DFT results

We ran r2SCAN on K2TeI2Br2 (Fmmm) and found that its average electron effective mass is 0.42 mₑ.
We ran r2SCAN on L12 TiIr3 (Pm-3m, #221) and found that its lattice constant a is 3.858 Å. Measurements on it find a = 3.847 Å (L1_2).